{"formula": "manganese chromium phosphide (MnCrP2)", "sg": "P6_3/mmc", "case": "lattice parameters set to MnWP2 values", "xc": "PET-OMat-S (machine-learned potential)", "G_VRH [GPa]": 62.69, "Young's modulus (Voigt–Reuss–Hill average) [GPa]": 118.7, "C11 [GPa]": 84.21, "C12 [GPa]": -16.57, "C13 [GPa]": 26.02, "C33 [GPa]": 105.9}
{"formula": "Al3B2P3As2", "sg": "R3m", "xc": "PET-MAD-S 1.6 (machine-learned potential)", "G_VRH [GPa]": 63.50, "Young's modulus (Voigt–Reuss–Hill average) [GPa]": 155.7, "C11 [GPa]": 176.4, "C12 [GPa]": 47.36, "C13 [GPa]": 43.25, "C33 [GPa]": 237.9}
{"formula": "Al2 Ge1 Mg1 O6", "sg": "R-3", "xc": "MACE-MPA-0 (machine-learned potential)", "G_VRH [GPa]": 84.87, "Young's modulus (Voigt–Reuss–Hill average) [GPa]": 211.4, "C11 [GPa]": 390.7, "C12 [GPa]": 123.8, "C13 [GPa]": 36.69, "C33 [GPa]": 186.2}
{"formula": "Li2RaGeSe4", "sg": "I-42m", "xc": "DFT (PBEsol)", "G_VRH [GPa]": 17.09, "Young's modulus (Voigt–Reuss–Hill average) [GPa]": 44.24, "C11 [GPa]": 61.87, "C12 [GPa]": 31.05, "C13 [GPa]": 24.48}
{"formula": "Mg5 S2 Te4 Zn1", "sg": "Cm", "xc": "PET-OMat-S (machine-learned potential)", "G_VRH [GPa]": 15.44, "Young's modulus (Voigt–Reuss–Hill average) [GPa]": 41.11, "νH": 0.331, "vL (polycrystal) [km s⁻¹]": 4.138, "speed of sound (shear waves, polycrystal) [km s⁻¹]": 2.080, "Debye temperature from elastic wave velocities [K]": 224.7}
{"formula": "Sn2Sb2O7", "sg": "C2/m", "xc": "SevenNet-0 (machine-learned potential)", "G_VRH [GPa]": 46.33, "Young's modulus (Voigt–Reuss–Hill average) [GPa]": 118.4, "νH": 0.278, "vL (polycrystal) [km s⁻¹]": 4.804, "speed of sound (shear waves, polycrystal) [km s⁻¹]": 2.664, "Debye temperature from elastic wave velocities [K]": 369.1}
{"formula": "intermetallic SrMgCu4Sn2", "sg": "R-3m", "xc": "SevenNet-l3i5 (machine-learned potential)", "G_VRH [GPa]": 12.63, "Young's modulus (Voigt–Reuss–Hill average) [GPa]": 35.59, "C11 [GPa]": 105.2, "C12 [GPa]": 65.56, "C13 [GPa]": 41.90, "C33 [GPa]": 85.81}
{"formula": "intermetallic HfTaAl", "sg": "P6_3/mmc", "case": "lattice parameters set to HfZrAl values", "xc": "MACE-MPA-0 (machine-learned potential)", "G_VRH [GPa]": 33.26, "Young's modulus (Voigt–Reuss–Hill average) [GPa]": 87.80, "C11 [GPa]": 132.4, "C12 [GPa]": 91.55, "C13 [GPa]": 21.40, "C33 [GPa]": 197.5}
{"formula": "magnesium copper fluoride (MgCuF6)", "sg": "C2/m", "xc": "SevenNet-0 (machine-learned potential)", "remark": "doubtful: it relaxed to a cell whose proportions differ from the given one's by over 8%", "G_VRH [GPa]": 9.75, "Young's modulus (Voigt–Reuss–Hill average) [GPa]": 25.71, "νH": 0.318, "vL (polycrystal) [km s⁻¹]": 3.522, "speed of sound (shear waves, polycrystal) [km s⁻¹]": 1.819, "Debye temperature from elastic wave velocities [K]": 250.3}
{"formula": "Al2 N1 P1", "sg": "Pmn2_1", "xc": "DFT (r2SCAN)", "G_VRH [GPa]": 68.00, "Young's modulus (Voigt–Reuss–Hill average) [GPa]": 172.8, "νH": 0.270, "HV (empirical estimate) [GPa]": 10.27, "vL (polycrystal) [km s⁻¹]": 8.768}
{"formula": "MnFeSn", "sg": "Pnma", "xc": "SevenNet-l3i5 (machine-learned potential)", "G_VRH [GPa]": 50.84, "Young's modulus (Voigt–Reuss–Hill average) [GPa]": 135.1, "νH": 0.329, "vL (polycrystal) [km s⁻¹]": 4.902, "speed of sound (shear waves, polycrystal) [km s⁻¹]": 2.474, "Debye temperature from elastic wave velocities [K]": 332.7}
{"formula": "BiIn2FeO6", "sg": "R3", "xc": "MACE-MPA-0 (machine-learned potential)", "remark": "not the ground state", "G_VRH [GPa]": 50.25, "Young's modulus (Voigt–Reuss–Hill average) [GPa]": 135.0, "C11 [GPa]": 243.1, "C12 [GPa]": 133.3, "C13 [GPa]": 102.6, "C33 [GPa]": 168.7}
{"formula": "sodium cadmium lead oxide (Na2CdPbO4)", "sg": "P2/m", "xc": "DFT (PBEsol)", "G_VRH [GPa]": 46.02, "Young's modulus (Voigt–Reuss–Hill average) [GPa]": 116.9, "νH": 0.270, "vL (polycrystal) [km s⁻¹]": 4.656, "speed of sound (shear waves, polycrystal) [km s⁻¹]": 2.613}
{"formula": "intermetallic Ta3Zr3VBi2", "sg": "P-62m", "xc": "PET-OMat-S (machine-learned potential)", "G_VRH [GPa]": 32.09, "Young's modulus (Voigt–Reuss–Hill average) [GPa]": 87.75, "C11 [GPa]": 154.4, "C12 [GPa]": 107.4, "C13 [GPa]": 97.10, "C33 [GPa]": 110.2}
{"formula": "barium yttrium silver telluride (BaYAgTe3)", "sg": "Cmcm", "xc": "DFT (PBEsol)", "G_VRH [GPa]": 20.33, "Young's modulus (Voigt–Reuss–Hill average) [GPa]": 52.16, "νH": 0.283, "vL (polycrystal) [km s⁻¹]": 3.236, "speed of sound (shear waves, polycrystal) [km s⁻¹]": 1.780}
{"formula": "barium nickel germanide (BaNiGe2)", "sg": "Cmcm", "xc": "MACE-MPA-0 (machine-learned potential)", "G_VRH [GPa]": 29.89, "Young's modulus (Voigt–Reuss–Hill average) [GPa]": 76.24, "νH": 0.275, "vL (polycrystal) [km s⁻¹]": 3.888, "speed of sound (shear waves, polycrystal) [km s⁻¹]": 2.166, "Debye temperature from elastic wave velocities [K]": 255.3}
{"formula": "Zr3Ir4Ge4", "sg": "Immm", "xc": "PET-OMat-S (machine-learned potential)", "G_VRH [GPa]": 75.38, "Young's modulus (Voigt–Reuss–Hill average) [GPa]": 198.8, "νH": 0.319, "vL (polycrystal) [km s⁻¹]": 4.893, "speed of sound (shear waves, polycrystal) [km s⁻¹]": 2.522, "Debye temperature from elastic wave velocities [K]": 327.1}
{"formula": "Ag2CuIn2", "sg": "C2/m", "xc": "PET-OMat-S (machine-learned potential)", "G_VRH [GPa]": 19.92, "Young's modulus (Voigt–Reuss–Hill average) [GPa]": 54.24, "νH": 0.361, "vL (polycrystal) [km s⁻¹]": 3.227, "speed of sound (shear waves, polycrystal) [km s⁻¹]": 1.503, "Debye temperature from elastic wave velocities [K]": 188.3}
{"formula": "Mg2LaSbO6", "sg": "R3", "xc": "SevenNet-0 (machine-learned potential)", "G_VRH [GPa]": 56.31, "Young's modulus (Voigt–Reuss–Hill average) [GPa]": 145.7, "C11 [GPa]": 211.8, "C12 [GPa]": 95.01, "C13 [GPa]": 69.23, "C33 [GPa]": 178.2}
{"formula": "Li2HgSiS2Se2", "sg": "Fmm2", "xc": "DFT (PBEsol)", "G_VRH [GPa]": 16.12, "Young's modulus (Voigt–Reuss–Hill average) [GPa]": 42.67, "νH": 0.324, "vL (polycrystal) [km s⁻¹]": 3.740, "speed of sound (shear waves, polycrystal) [km s⁻¹]": 1.910}
{"formula": "strontium ruthenium iron oxide (SrRuFeO6)", "sg": "P-31c", "xc": "DFT (PBEsol)", "remark": "doubtful", "G_VRH [GPa]": 44.58, "Young's modulus (Voigt–Reuss–Hill average) [GPa]": 117.4, "frequency of the highest optical mode at Γ in the computed cell [cm^-1]": 658.8, "largest single-site spin moment (m_max) [μB]": 1.718, "νH": 0.317, "vL (polycrystal) [km s⁻¹]": 5.814}
{"formula": "intermetallic CuMn2Al3", "sg": "P4/mmm", "xc": "SevenNet-0 (machine-learned potential)", "G_VRH [GPa]": 49.72, "Young's modulus (Voigt–Reuss–Hill average) [GPa]": 134.1, "C11 [GPa]": 225.0, "C12 [GPa]": 98.08, "C13 [GPa]": 134.7, "C33 [GPa]": 153.1}
{"formula": "intermetallic CrCu3", "sg": "I4/mmm", "xc": "PET-OMat-S (machine-learned potential)", "G_VRH [GPa]": 49.52, "Young's modulus (Voigt–Reuss–Hill average) [GPa]": 130.2, "νH": 0.314, "vL (polycrystal) [km s⁻¹]": 4.786, "speed of sound (shear waves, polycrystal) [km s⁻¹]": 2.490, "Debye temperature from elastic wave velocities [K]": 356.4}
{"formula": "beryllium cadmium sulfide (BeCd6S7)", "sg": "R3", "xc": "PET-OMAD-S+D3(BJ) (machine-learned potential)", "G_VRH [GPa]": 20.17, "Young's modulus (Voigt–Reuss–Hill average) [GPa]": 55.11, "C11 [GPa]": 100.5, "C12 [GPa]": 53.87, "C13 [GPa]": 49.35, "C33 [GPa]": 109.7}